Simulation summary

one-shot HSE06 on r2SCAN+rVV10 orbitals and geometries gives an unsupported 6-cation-layer slab model of the rutile (P42/mnm) GeO$_{2}$ (110) surface ((2×1) surface supercell, unpassivated, 2 Sc_Ge + 1 V_O per 36 Å², dopants in the central layers) (remark: not checked against measurements) a solution energy (taking up bixbyite Sc2O3 and giving off rutile GeO2) of 1.396 eV per Sc. LDA on r2SCAN+rVV10 geometries gives a free-standing (001) film of 6 cation layers cut from polar orthorhombic (Pca21) ZrO2 (polar axis c, 1×2 cell, with 2 × (OH⁻ added on the positive face and H⁺ added on the negative face), doped with 2 Sc for Zr and 1 O vacancy per 53 Å² cell, dopants in the middle layers) (remark: not checked against measurements; the doped film is only metastable; includes a lasting rearrangement of the host; includes a rearrangement of a face) a solution energy (taking up bixbyite Sc2O3 and giving off monoclinic ZrO2) of 0.222 eV per Sc.